{"formula": "Sn3PbGe4Si4", "sg": "Cm, No. 8", "case": "+1% uniaxial strain along [010]", "xc": "r2SCAN", "volume per atom [Å^3/atom]": 26.0}